Calculated properties

crystal, case, method, remark, result
OH-terminated amorphous InGaZnO4 (6.9 OH nm⁻²), "C atom (bonded to 3 H and Al; C-Al 1.97 Å) of intact adsorbed AlMe3, coverage 0.86 per nm²", r²SCAN ΔSCF on r²SCAN+rVV10 geometries, "its lab check passed, but had no case like this; one small patch, and a learned potential made the glass; the surface is metastable, as it has a lower form; at best metastable, as a reacted form is lower", "C 1s BE (vs. E_vac of the adsorbate-free surface, one-point calibration to experiment) 287.68 eV"
the reaction CHOH* → HCO* + H* on Ni/Si-terminated NiSi(111), -, optB88-vdW//rev-vdW-DF2, the same calculation in rev-vdW-DF2 missed its lab check, activation barrier relative to the adsorbed reactant 0.50 eV